{"compound": "Sn2GeSi3C2", "space_group": "Pmm2, #25", "method": "MACE-MPA-0 (machine-learned potential)", "remark": "doubtful: it relaxed to a cell whose proportions differ from the given one's by over 8%", "energy of mixing from Ge3Si3C2 and Sn3Si3C2 in the Pmm2 structure [meV/atom]": 17.31}